At the r²SCAN level, Fe5Co3B8 (space group Pm) shows a density of states within about 0.4 eV of the Fermi energy of 0.535 states/eV per atom, a spin polarisation of the electronic states near the Fermi level of -26.31 % and a maximum local spin moment of 2.094 μ_B.